{"formula": "AsMnSbV", "sg": "P3m1", "case": "at 2 gigapascals", "xc": "GGA-PBE", "density of states within about 0.2 eV of the Fermi energy [states/eV per atom]": 0.749, "Fermi-surface average of vF [10⁵ m/s]": 2.178, "near-EF spin polarization [%]": -14.64, "maximum site-projected spin moment [μB]": 2.689}